| Compound | System | Method | Remark | Result |
|---|---|---|---|---|
| dried amorphous SiO2, with strained, exposed Si and 1.4 free OH per nm² | O atom (bonded to P, and to Si of the surface) of intact adsorbed BuPO3H2, coverage 0.69 per nm² | r2SCAN ΔSCF on r2SCAN+rVV10 geometries | not checked against measurements; one small patch, and a learned potential made the glass; the surface is metastable, as it has a lower form; at best metastable, as a reacted form is lower | core-level O 1s binding-energy shift (relative to O bonded to P in gaseous BuPO3H2) 2.36 eV; initial-state part of the O 1s shift (relative to O bonded to P in gaseous BuPO3H2) 3.08 eV; final-state (screening) part of the O 1s shift (relative to O bonded to P in gaseous BuPO3H2) -0.72 eV |
| gas-phase dissociation SiCl2(NMe2) → SiCl2 + NMe2 | - | B2GP-PLYP-D3(BJ)//ωB97X-D3(BJ) | not checked against measurements | bond dissociation energy (BDE) at 0 K 2.34 eV |
| non-crystalline Ta₂O₅ with 4.7 surface OH groups per square nanometer | reaction [C6H5N]H* + Hf(NMe2)4 → [C6H5N]Hf(NMe2)3* + HNMe2 (Hf(NMe2)4 = tetrakis(dimethylamido)hafnium) at a full inhibitor layer of aniline (bound by aniline + OH* → C6H6N* + H2O; 3.9 per nm²), less one molecule per cell,, 1.27 nm² surface unit cell, gas-phase pressure of 10 Pa | transition-state theory on ωB97M-V//r2SCAN+rVV10 | not checked against measurements; from a constrained structure, not a true saddle; one patch of a glass that a learned potential made; the slab has a lower form; the true top may be higher; with estimated vibrations | log10 of the net rate per site in s⁻¹ at 150 °C, for this reaction in the absence of competing ones -5.7; log10 of the net rate per site in s⁻¹ at 250 °C, for this reaction in the absence of competing ones -5.9; log10 of the net rate per site in s⁻¹ at 350 °C, for this reaction in the absence of competing ones -6.1 |
| *SiH₂Br₂ → *SiH₂Br + *Br over Mo(110) | - | r2SCAN+rVV10//rev-vdW-DF2 | the same calculation in rev-vdW-DF2 missed its lab check; it probably has a faster way to split; further bonds break past the saddle | reaction barrier measured from the adsorbed reactant 0.17 eV; ETS relative to the gas-phase reactant -2.86 eV |
| InGaZnO₄ (amorphous, low density, 5.24 g/cm³) | O atom (bonded to 1 In, 1 Ga and 1 Zn; 2.84 Å from the defect) at an O vacancy holding one H (charge +1; as H on metal; the missing O was bonded to 1 In, 1 Ga and 1 Zn; nearest metals Zn at 1.9 Å, In at 2.2 Å, Zn at 2.7 Å, Ga at 2.9 Å and In at 3.2 Å) | r2SCAN | such values missed their lab check; a learned potential made the glass | ¹⁷O quadrupolar coupling constant C_Q 5.40 MHz; electric field gradient asymmetry parameter 0.41 |
| Ti(C₂H₅)Br₃(ads) → TiBr₃(ads) + C₂H₅(ads) on Al₃Ti(110) with Al termination | - | RPBE//rev-vdW-DF2 | this method puts whole depositions too far uphill; the program warned about an electronic state | reaction energy at infinite separation of the adsorbed species -0.09 eV |
| dissociative electron ionisation of an isolated AsH₂(CF₃) molecule into AsH₂⁺, neutral CF₃ and 2 outgoing electrons | - | PBE0-D3(BJ)//ωB97X-D3(BJ) | not checked against measurements | thermochemical threshold at 0 K 12.09 eV |
| amorphous oxide of In and Zn in the atomic ratio 2:1 | In atom (neighbours O at 2.09, 2.10, 2.12, 2.16 and 2.24 Å; nearest metal In at 3.06 Å; 2.15 Å from the defect) at an O vacancy (charge +1; the missing O was bonded to 3 In and 1 Zn; nearest metals In at 1.8 Å, In at 2.2 Å, Zn at 2.2 Å, In at 2.8 Å and In at 3.6 Å) | r2SCAN | a learned potential made the glass; it may ionize in a larger cell; this form is never the stable one in HSE06 | s-projected atomic spin population (PAW sphere) 0.011 electrons; atomic p spin population (PAW sphere) 0.013 electrons; d spin density integrated over the atom's PAW sphere 0.008 electrons |